First-principles data

- Zr3Si3N8 (R3, no. 146): PBEsol lowest optical phonon at the zone centre (negative if imaginary) 111.8 cm⁻¹, mean electronic relative permittivity 7.199, long-wavelength refractive index (mean over directions) 2.683, birefringence (extraordinary less ordinary index) -0.055
- SnSi2Ge3 (I-4m2), -1.5% biaxial strain in the (001) plane: PBEsol lowest optical phonon at the zone centre (negative if imaginary) 55.07 cm⁻¹
- Zn7SeSTe5 (Cm): PET-MAD-S 1.6 (machine-learned potential) lowest optical phonon at the zone centre (negative if imaginary) 47.75 cm⁻¹
- Pb3Si7 (I-4m2, no. 119): PET-OMat-S (machine-learned potential) lowest optical phonon at the zone centre (negative if imaginary) 17.55 cm⁻¹
- ScGaAlN3 (P3m1, no. 156): PET-MAD-S 1.6 (machine-learned potential) lowest optical phonon at the zone centre (negative if imaginary) 140.5 cm⁻¹
- Ca3SiSe (Imma, no. 74), ε_biax = -2% in the (001) plane: r2SCAN lowest optical phonon at the zone centre (negative if imaginary) -68.54 cm⁻¹
- InSe, sheet: PBEsol lowest optical phonon at the zone centre (negative if imaginary) 36.43 cm⁻¹
- ordered Ta0.5Nb0.5P (Imm2, no. 44): rev-vdW-DF2 lowest optical phonon at the zone centre (negative if imaginary) 156.9 cm⁻¹
- Sn3Si5 (C2/c): GFN1-xTB (tight binding) lowest optical phonon at the zone centre (negative if imaginary) 36.77 cm⁻¹
- WSeTe, atomically thin sheet, in-plane strain: -0.5%, biaxial: Stillinger-Weber (force field) lowest optical phonon at the zone centre (negative if imaginary) 130.9 cm⁻¹
- B1 aluminium nitride, -3% biaxial strain parallel to (001), zero out-of-plane strain: PBE lowest optical phonon at the zone centre (negative if imaginary) 421.7 cm⁻¹
- Na3As-type trirubidium arsenide, ε_biax = -1% in the (0001) plane: PBE lowest optical phonon at the zone centre (negative if imaginary) 35.83 cm⁻¹
- InBN2 (R3m, no. 160): PBEsol lowest optical phonon at the zone centre (negative if imaginary) 159.1 cm⁻¹
- BaSe2 (I4/mmm): MACE-MPA-0+D3(BJ) (machine-learned potential) lowest optical phonon at the zone centre (negative if imaginary) 38.59 cm⁻¹
- ScYAlN3 (P3m1, no. 156): PBE lowest optical phonon at the zone centre (negative if imaginary) 139.4 cm⁻¹, mean electronic relative permittivity 9.348, long-wavelength refractive index (mean over directions) 3.058
- magnesium silicon arsenide (R-3m, no. 166), ε_biax = +2% in the (0001) plane: PBE lowest optical phonon at the zone centre (negative if imaginary) 107.7 cm⁻¹